Q: What does HSE06 on r2SCAN geometries give for an O atom (bonded to 3 In and 1 Zn; 3.24 Å from the defect) at an O vacancy holding one H (charge +1; as H on metal; the missing O was bonded to 4 In; nearest metals In at 2.1 Å, In at 2.2 Å, In at 2.4 Å, In at 2.8 Å and Zn at 3.7 Å) in amorphous In-Zn oxide (In:Zn = 2:1) (remark: such values missed their lab check; a learned potential made the glass; the structure isn't a minimum in HSE06)?
A: The electric quadrupole coupling constant C_Q of the O-17 nucleus is -2.26 MHz.

Q: What does LAK on r2SCAN geometries give for an O atom (bonded to 2 Ga and 2 Zn; to 1 In, 1 Ga and 2 Zn without the defect; 2.94 Å from the defect) at interstitial H (charge -1; as a hydroxyl; nearest metals Zn at 2.4 Å, In at 2.6 Å, In at 2.7 Å, Ga at 2.9 Å and Zn at 2.9 Å) in a-In–Ga–Zn–O with cation ratio In:Ga:Zn = 1:1:2 (remark: such values missed their lab check; a learned potential made the glass; it may ionize in a larger cell; metals trap two of the electrons, and in HSE06 such forms are almost never as stable as charge +1; includes a lasting rearrangement of the glass)?
A: The electric quadrupole coupling constant C_Q of the O-17 nucleus is 2.32 MHz.

Q: What does LAK on r2SCAN geometries give for an O atom (bonded to 1 In and 2 Ga; 3.32 Å from the defect) at interstitial H (charge -1; as a hydroxyl; nearest metals Ga at 2.2 Å, Ga at 2.7 Å, Ga at 2.7 Å, Ga at 2.8 Å and In at 3.0 Å) in amorphous In-Ga-Zn oxide (In:Ga:Zn = 1:4:1) (remark: such values missed their lab check; a learned potential made the glass; metals trap two of the electrons, and in HSE06 such forms are almost never as stable as charge +1; includes a lasting rearrangement of the glass)?
A: The electric quadrupole coupling constant C_Q of the O-17 nucleus is 4.62 MHz.

Q: What does HSE06 on r2SCAN geometries give for an O atom (neighbours Ga at 1.81 Å (which has 4 O), In at 2.05 Å (6 O), In at 2.08 Å (6 O); 3.52 Å from the defect) at an O vacancy (charge +2; the missing O was bonded to 2 In and 1 Ga; nearest metals Ga at 1.9 Å, In at 2.5 Å, In at 2.8 Å, In at 3.2 Å and In at 3.6 Å) in amorphous indium gallium oxide with an atomic In:Ga ratio of 2:1 (remark: such values missed their lab check; a learned potential made the glass; includes a lasting rearrangement of the glass)?
A: The electric quadrupole coupling constant C_Q of the O-17 nucleus is 4.81 MHz and the EFG tensor asymmetry is 0.15.

Task: estimate the HSE06 on r2SCAN geometries result for an O atom (bonded to 2 Ga and 2 Zn; 3.55 Å from the defect) at an O vacancy (charge 0; the missing O was bonded to 4 Zn; nearest metals Zn at 1.4 Å, Zn at 1.4 Å, Zn at 1.7 Å, Zn at 3.1 Å and Zn at 3.4 Å) in amorphous gallium zinc oxide with an atomic Ga:Zn ratio of 1:2 (remark: such values missed their lab check; a learned potential made the glass).
Answer: electric quadrupole coupling constant C_Q of the O-17 nucleus -3.76 MHz

Q: What does LAK on r2SCAN geometries give for an O atom (bonded to 2 Ga and 2 Zn; 3.95 Å from the defect) at an O vacancy with one H 2.9 Å away (charge -1; as H on metal; the missing O was bonded to 3 Ga; the metals nearest to the vacant site are Ga at 1.5 Å, Ga at 1.6 Å, Ga at 2.1 Å, Ga at 3.1 Å and Ga at 3.5 Å) in amorphous gallium zinc oxide with an atomic Ga:Zn ratio of 5:1 (remark: such values missed their lab check; a learned potential made the glass; metals trap two of the electrons)?
A: The electric quadrupole coupling constant C_Q of the O-17 nucleus is -3.31 MHz.

Q: What does HSE06 on r2SCAN geometries give for an O atom (bonded to 1 In and 2 Zn; to 2 In and 2 Zn without the defect; 2.81 Å from the defect) at an O vacancy holding two H (charge +2; as one H on metal and a hydroxyl; the missing O was bonded to 2 In and 2 Zn; nearest metals In at 1.9 Å, Zn at 2.1 Å, Zn at 2.2 Å, Ga at 3.1 Å and In at 3.2 Å) in a-In–Ga–Zn–O with cation ratio In:Ga:Zn = 1:1:4 (remark: such values missed their lab check; a learned potential made the glass)?
A: The electric quadrupole coupling constant C_Q of the O-17 nucleus is 3.96 MHz.

Q: What does HSE06 on r2SCAN geometries give for an O atom (neighbours In at 2.06 Å (which has 4 O), In at 2.21 Å (5 O), In at 2.21 Å (6 O), In at 2.37 Å (6 O); 2.76 Å from the defect) at an O vacancy (charge +2; the missing O was bonded to 4 In; nearest metals In at 2.2 Å, In at 2.4 Å, In at 2.5 Å, In at 2.5 Å and In at 3.0 Å) in a-In–Ga–Zn–O with cation ratio In:Ga:Zn = 3:2:1 (remark: such values missed their lab check; a learned potential made the glass)?
A: The electric quadrupole coupling constant C_Q of the O-17 nucleus is -3.00 MHz and the EFG tensor asymmetry is 0.56.

Q: What does r2SCAN give for an O atom (bonded to 2 In and 2 Ga; 3.06 Å from the defect) at interstitial H (charge +1; as a hydroxyl; nearest metals Ga at 2.5 Å, Ga at 2.5 Å, Zn at 2.9 Å, In at 3.0 Å and In at 3.9 Å) in a-In–Ga–Zn–O with cation ratio In:Ga:Zn = 1:2:1 (remark: such values missed their lab check; a learned potential made the glass)?
A: The electric quadrupole coupling constant C_Q of the O-17 nucleus is -2.86 MHz and the EFG tensor asymmetry is 0.63.

Task: estimate the LAK on r2SCAN geometries result for an O atom (bonded to 2 Ga and 2 Zn at 1.89 to 2.05 Å) in amorphous gallium zinc oxide with an atomic Ga:Zn ratio of 2:1 (quenched structure 8, no defects) (remark: such values missed their lab check; a learned potential made the glass).
Answer: electric quadrupole coupling constant C_Q of the O-17 nucleus -2.65 MHz

Q: What does HSE06 on r2SCAN geometries give for an O atom (bonded to 1 Ga and 2 Zn; 3.92 Å from the defect) at interstitial H (charge +1; as a hydroxyl; nearest metals Zn at 2.3 Å, Zn at 2.3 Å, Zn at 2.5 Å, Zn at 2.6 Å and Zn at 2.6 Å) in amorphous gallium zinc oxide with an atomic Ga:Zn ratio of 1:5 (remark: such values missed their lab check; a learned potential made the glass)?
A: The electric quadrupole coupling constant C_Q of the O-17 nucleus is 3.48 MHz.

Q: What does r2SCAN with semicore states give for an O atom (bonded to 3 In and 1 Ga at 1.93 to 2.56 Å) in amorphous indium gallium oxide with an atomic In:Ga ratio of 1:2 (quenched structure 5, no defects) (remark: such values missed their lab check; a learned potential made the glass)?
A: The electric quadrupole coupling constant C_Q of the O-17 nucleus is 3.45 MHz.